crystal & symmetry & system & theory & remark & result \\
\hline
amorphous indium gallium zinc oxide with an atomic ratio of In:Ga:Zn = 5:1:6 & - & In atom (with a share of the trapped electrons; neighbours O at 2.11, 2.14, 2.23 and 2.51 Å; nearest metal Zn at 2.83 Å; 1.56 Å from the defect) at an O vacancy with one H 3.3 Å away (charge -1; as H on metal; the missing O was bonded to 2 In and 2 Zn; the metals nearest to the vacant site are In at 1.6 Å, Zn at 1.8 Å, Zn at 2.0 Å, Zn at 2.3 Å and Zn at 3.6 Å) & HSE06 ΔSCF on r2SCAN geometries & not checked against measurements; a learned potential made the glass; it may ionize in a larger cell; metals trap two of the electrons, and in HSE06 such forms are almost never as stable as charge +1; without the cell's charged background, about 0.2 eV higher per unit of positive charge & core-level In 3d binding-energy shift (relative to its element's mean in the defect-free film) -0.40 eV \\
amorphous In-Ga oxide (In:Ga = 1:1) & - & In atom (neighbours O at 2.07, 2.10, 2.14, 2.25 and 2.31 Å; nearest metal Ga at 3.28 Å; 3.21 Å from the defect) at an O vacancy (charge +2; the missing O was bonded to 3 In; nearest metals In at 2.7 Å, In at 2.7 Å, Ga at 2.8 Å, In at 2.9 Å and In at 3.2 Å) & LAK ΔSCF on r2SCAN geometries & not checked against measurements; a learned potential made the glass; without the cell's charged background, about 0.2 eV higher per unit of positive charge & core-level In 3d binding-energy shift (relative to its element's mean in the defect-free film) 0.66 eV \\
amorphous In-Ga mixed oxide with a molar In-to-Ga ratio of 2:1 & - & In atom (neighbours O at 2.06, 2.11, 2.15, 2.37 and 2.57 Å; H at 1.85 Å; nearest metal Ga at 3.28 Å; 1.85 Å from the defect) at interstitial H (charge -1; as H on metal; nearest metals In at 1.9 Å, In at 1.9 Å, Ga at 2.6 Å, In at 3.2 Å and Ga at 3.3 Å) & LAK ΔSCF on r2SCAN geometries & not checked against measurements; a learned potential made the glass; usually not the lowest form at this charge; includes a lasting rearrangement of the glass; without the cell's charged background, about 0.2 eV higher per unit of positive charge & core-level In 3d binding-energy shift (relative to its element's mean in the defect-free film) -0.28 eV \\
amorphous In-Ga mixed oxide with a molar In-to-Ga ratio of 1:2 & - & In atom (neighbours O at 2.04, 2.07, 2.14, 2.18 and 2.38 Å; nearest metal Ga at 2.91 Å; 3.25 Å from the defect) at an O vacancy (charge +2; the missing O was bonded to 1 In and 2 Ga; nearest metals Ga at 2.1 Å, Ga at 2.4 Å, Ga at 2.8 Å, In at 3.2 Å and Ga at 3.4 Å) & HSE06 ΔSCF on r2SCAN geometries & not checked against measurements; a learned potential made the glass; includes a lasting rearrangement of the glass; without the cell's charged background, about 0.2 eV higher per unit of positive charge & core-level In 3d binding-energy shift (relative to its element's mean in the defect-free film) 0.43 eV \\
amorphous In-Zn mixed oxide with a molar In-to-Zn ratio of 1:1 & - & In atom (with a share of the trapped electrons; neighbours O at 2.08, 2.18 and 2.22 Å; nearest metal Zn at 2.97 Å; 5.04 Å from the defect) at an O vacancy holding one H (charge -1; as H on metal; the missing O was bonded to 1 In and 2 Zn; nearest metals Zn at 1.7 Å, Zn at 1.9 Å, In at 2.1 Å, Zn at 3.3 Å and Zn at 3.5 Å) & r2SCAN ΔSCF & not checked against measurements; a learned potential made the glass; it may ionize in a larger cell; metals trap two of the electrons, and in HSE06 such forms are almost never as stable as charge +1; without the cell's charged background, about 0.2 eV higher per unit of positive charge & core-level In 3d binding-energy shift (relative to its element's mean in the defect-free film) -0.86 eV \\
amorphous In-Zn mixed oxide with a molar In-to-Zn ratio of 2:1 & - & In atom (with a share of the trapped electrons; neighbours O at 2.08, 2.26, 2.26, 2.35 and 2.49 Å; nearest metal In at 3.02 Å; 2.81 Å from the defect) at interstitial H (charge -1; as a hydroxyl; nearest metals In at 2.6 Å, In at 2.8 Å, In at 2.8 Å, In at 2.8 Å and In at 3.2 Å) & LAK ΔSCF on r2SCAN geometries & not checked against measurements; a learned potential made the glass; it may ionize in a larger cell; metals trap two of the electrons, and in HSE06 such forms are almost never as stable as charge +1; includes a lasting rearrangement of the glass; without the cell's charged background, about 0.2 eV higher per unit of positive charge & core-level In 3d binding-energy shift (relative to its element's mean in the defect-free film) -0.40 eV \\
zinc-blende InP & F-43m, No. 216 & In-site Nb (Nb_In), charge +2, atom: In with 4 P at 2.54 to 2.66 Å, 4.2 Å from the defect & PBEsol ΔSCF on r2SCAN geometries & such values missed their lab check, which had only other elements; one k-point can split like atoms by about 0.3 eV & core-level In 3d binding-energy shift (relative to the perfect crystal) 0.48 eV \\
amorphous indium gallium zinc oxide with an atomic ratio of In:Ga:Zn = 3:1:1 & - & In atom (with a share of the trapped electrons; neighbours O at 2.16, 2.17 and 2.22 Å; nearest metal In at 3.04 Å; 2.89 Å from the defect) at interstitial H (charge -1; as a hydroxyl; nearest metals Ga at 2.4 Å, Zn at 2.5 Å, In at 2.6 Å, In at 2.8 Å and In at 2.9 Å) & HSE06 ΔSCF on r2SCAN geometries & not checked against measurements; a learned potential made the glass; it may ionize in a larger cell; metals trap two of the electrons, and in HSE06 such forms are almost never as stable as charge +1; includes a lasting rearrangement of the glass; without the cell's charged background, about 0.2 eV higher per unit of positive charge & core-level In 3d binding-energy shift (relative to its element's mean in the defect-free film) -0.49 eV \\
amorphous indium gallium zinc oxide with an atomic ratio of In:Ga:Zn = 2:1:2 & - & In atom (with a share of the trapped electrons; neighbours O at 2.08, 2.13, 2.13 and 2.32 Å; H at 2.36 Å; nearest metal Ga at 2.78 Å; 2.23 Å from the defect) at an O vacancy with one H 2.2 Å away (charge -1; as H on metal; the missing O was bonded to 3 In and 1 Ga; the metals nearest to the vacant site are Ga at 1.6 Å, In at 2.2 Å, In at 2.5 Å, In at 2.5 Å and Ga at 3.4 Å) & HSE06 ΔSCF on r2SCAN geometries & not checked against measurements; a learned potential made the glass; it may ionize in a larger cell; metals trap two of the electrons, and in HSE06 such forms are almost never as stable as charge +1; without the cell's charged background, about 0.2 eV higher per unit of positive charge & core-level In 3d binding-energy shift (relative to its element's mean in the defect-free film) -0.19 eV \\
low-density amorphous InGaZnO4 (5.24 g/cm³) & - & In atom (with a share of the trapped electrons; neighbours O at 2.09, 2.19, 2.21 and 2.57 Å; nearest metal In at 2.74 Å; 1.56 Å from the defect) at an O vacancy with one H 3.9 Å away (charge -1; as H on metal; the missing O was bonded to 2 In and 1 Ga; the metals nearest to the vacant site are In at 1.6 Å, In at 2.0 Å, In at 2.9 Å, In at 3.5 Å and Ga at 3.5 Å) & r2SCAN ΔSCF & not checked against measurements; a learned potential made the glass; metals trap two of the electrons, and in HSE06 such forms are almost never as stable as charge +1; without the cell's charged background, about 0.2 eV higher per unit of positive charge & core-level In 3d binding-energy shift (relative to its element's mean in the defect-free film) -0.24 eV \\
CuAu-I ordered InGaAs2 & P-4m2 & Be on Ga's site next to S on As's site, In and Ga in alternate (001) planes (the real alloy is mostly random), charge 0, atom: In with 3 As at 2.61 to 2.63 Å and 1 S at 2.64 Å, 2.6 Å from the defect & r2SCAN ΔSCF & such values missed their lab check, which had only other elements; one k-point can split like atoms by about 0.3 eV & core-level In 3d binding-energy shift (relative to the perfect crystal) 0.37 eV; initial-state part of the In 3d shift (relative to the perfect crystal) 0.30 eV; final-state (screening) part of the In 3d shift (relative to the perfect crystal) 0.07 eV \\
amorphous indium gallium zinc oxide with an atomic ratio of In:Ga:Zn = 1:1:2 & - & In atom (with a share of the trapped electrons; neighbours O at 2.09, 2.23, 2.23 and 2.42 Å; nearest metal Zn at 2.74 Å; 4.04 Å from the defect) at interstitial H (charge -1; as a hydroxyl; nearest metals Zn at 2.2 Å, In at 2.4 Å, Zn at 2.4 Å, Zn at 2.7 Å and Zn at 3.0 Å) & HSE06 ΔSCF on r2SCAN geometries & not checked against measurements; a learned potential made the glass; it may ionize in a larger cell; metals trap two of the electrons, and in HSE06 such forms are almost never as stable as charge +1; without the cell's charged background, about 0.2 eV higher per unit of positive charge & core-level In 3d binding-energy shift (relative to its element's mean in the defect-free film) -0.82 eV \\
amorphous In-Zn mixed oxide with a molar In-to-Zn ratio of 1:2 & - & In atom (neighbours O at 2.08, 2.10, 2.12, 2.14 and 2.35 Å; nearest metal Zn at 3.00 Å; 2.36 Å from the defect) at an O vacancy (charge +2; the missing O was bonded to 2 In and 2 Zn; nearest metals In at 2.4 Å, Zn at 2.5 Å, Zn at 2.7 Å, In at 2.8 Å and Zn at 2.9 Å) & LAK ΔSCF on r2SCAN geometries & not checked against measurements; a learned potential made the glass; includes a lasting rearrangement of the glass; without the cell's charged background, about 0.2 eV higher per unit of positive charge & core-level In 3d binding-energy shift (relative to its element's mean in the defect-free film) 0.43 eV \\
amorphous SiO2 on amorphous InGaZnO4 & - & In atom (bonded to 4 O at 2.12 to 2.16 Å and 1 S at 2.48 Å; bonded to the added S; 0.8 Å into the amorphous InGaZnO4 from the interface) at an O vacancy with added S (charge 0; 1.5 Å into the amorphous InGaZnO4 from the interface) in a stack & r2SCAN ΔSCF on HSE06 geometries & atoms' shifts narrowly missed their lab check; one small model of the interface & core-level In 3d binding-energy shift (relative to the mean line inside the amorphous InGaZnO4 without the defect) 0.99 eV \\
amorphous In-Ga-Zn oxide (In:Ga:Zn = 3:1:2) & - & In atom (with a share of the trapped electrons; neighbours O at 2.16, 2.21, 2.25 and 2.43 Å; nearest metal Ga at 2.73 Å; 2.66 Å from the defect) at interstitial H (charge -1; as a hydroxyl; nearest metals Ga at 2.6 Å, In at 2.7 Å, In at 2.7 Å, Zn at 2.8 Å and Zn at 2.8 Å) & HSE06 ΔSCF on r2SCAN geometries & not checked against measurements; a learned potential made the glass; metals trap two of the electrons, and in HSE06 such forms are almost never as stable as charge +1; includes a lasting rearrangement of the glass; without the cell's charged background, about 0.2 eV higher per unit of positive charge & core-level In 3d binding-energy shift (relative to its element's mean in the defect-free film) -0.08 eV \\
amorphous indium gallium zinc oxide with an atomic ratio of In:Ga:Zn = 1:3:2 & - & In atom (neighbours O at 2.05, 2.09, 2.13, 2.15 and 2.15 Å; nearest metal Ga at 2.92 Å), defect-free, quenched sample 8 & LAK ΔSCF on r2SCAN geometries & not checked against measurements; a learned potential made the glass & core-level In 3d binding-energy shift (relative to its element's mean in the defect-free film) 0.14 eV \\
amorphous In-Ga-Zn oxide (In:Ga:Zn = 2:1:1) & - & In atom (neighbours O at 2.04, 2.09, 2.30 and 2.37 Å; H at 1.73 Å; nearest metal In at 3.34 Å; 1.73 Å from the defect) at an O vacancy holding two H (charge 0; as two H on metals; the missing O was bonded to 3 In; nearest metals In at 1.9 Å, In at 2.1 Å, In at 2.3 Å, In at 3.1 Å and Ga at 3.4 Å) & HSE06 ΔSCF on r2SCAN geometries & not checked against measurements; a learned potential made the glass & core-level In 3d binding-energy shift (relative to its element's mean in the defect-free film) 0.10 eV \\
amorphous indium gallium zinc oxide with an atomic ratio of In:Ga:Zn = 3:2:1 & - & In atom (neighbours O at 2.05, 2.07, 2.14, 2.16 and 2.28 Å; nearest metal Ga at 2.85 Å; 2.43 Å from the defect) at an O vacancy (charge +2; the missing O was bonded to 4 In; nearest metals In at 2.4 Å, In at 2.4 Å, In at 2.6 Å, In at 2.7 Å and Ga at 3.3 Å) & r2SCAN ΔSCF & not checked against measurements; a learned potential made the glass; includes a lasting rearrangement of the glass; without the cell's charged background, about 0.2 eV higher per unit of positive charge & core-level In 3d binding-energy shift (relative to its element's mean in the defect-free film) 0.39 eV \\
amorphous Al2O3 on amorphous InGaZn4O7 & - & In atom (bonded to 4 O at 2.02 to 2.14 Å and 1 F at 2.10 Å; bonded to the added F; 2.7 Å into the amorphous InGaZn4O7 from the interface) at an O vacancy with added F (charge +1; 1.0 Å into the amorphous InGaZn4O7 from the interface) in a stack & PBEsol ΔSCF on HSE06 geometries & atoms' shifts narrowly missed their lab check; one small model of the interface; includes a wider rearrangement of the stack & core-level In 3d binding-energy shift (relative to the mean line inside the amorphous InGaZn4O7 without the defect) 0.50 eV; initial-state part of the In 3d shift (relative to the mean line inside the amorphous InGaZn4O7 without the defect) 0.43 eV; final-state (screening) part of the In 3d shift (relative to the mean line inside the amorphous InGaZn4O7 without the defect) 0.07 eV \\
amorphous indium gallium zinc oxide with an atomic ratio of In:Ga:Zn = 1:4:1 & - & In atom (with a share of the trapped electrons; neighbours O at 2.19, 2.22, 2.23, 2.37 and 2.49 Å; nearest metal Zn at 2.61 Å; 3.01 Å from the defect) at interstitial H (charge -1; as a hydroxyl; nearest metals Ga at 2.2 Å, Ga at 2.7 Å, Ga at 2.7 Å, Ga at 2.8 Å and In at 3.0 Å) & r2SCAN ΔSCF & not checked against measurements; a learned potential made the glass; metals trap two of the electrons, and in HSE06 such forms are almost never as stable as charge +1; includes a lasting rearrangement of the glass; without the cell's charged background, about 0.2 eV higher per unit of positive charge & core-level In 3d binding-energy shift (relative to its element's mean in the defect-free film) -0.81 eV \\
amorphous In-Ga mixed oxide with a molar In-to-Ga ratio of 3:1 & - & In atom (with a share of the trapped electrons; neighbours O at 2.06, 2.12, 2.18 and 2.38 Å; nearest metal In at 2.71 Å; 3.91 Å from the defect) at interstitial H (charge -1; as a hydroxyl; nearest metals In at 2.4 Å, Ga at 2.6 Å, In at 2.6 Å, In at 2.7 Å and In at 2.8 Å) & LAK ΔSCF on r2SCAN geometries & not checked against measurements; a learned potential made the glass; it may ionize in a larger cell; metals trap two of the electrons, and in HSE06 such forms are almost never as stable as charge +1; without the cell's charged background, about 0.2 eV higher per unit of positive charge & core-level In 3d binding-energy shift (relative to its element's mean in the defect-free film) -0.92 eV \\
amorphous In-Zn mixed oxide with a molar In-to-Zn ratio of 5:1 & - & In atom (neighbours O at 2.11, 2.19, 2.24, 2.39 and 2.45 Å; H at 1.77 Å; nearest metal In at 3.30 Å; 1.77 Å from the defect) at an O vacancy holding two H (charge 0; as two H on metals; the missing O was bonded to 2 In and 1 Zn; nearest metals Zn at 1.9 Å, In at 2.2 Å, In at 2.4 Å, Zn at 3.2 Å and In at 3.4 Å) & HSE06 ΔSCF on r2SCAN geometries & not checked against measurements; a learned potential made the glass; the structure isn't a minimum in HSE06 & core-level In 3d binding-energy shift (relative to its element's mean in the defect-free film) -0.07 eV \\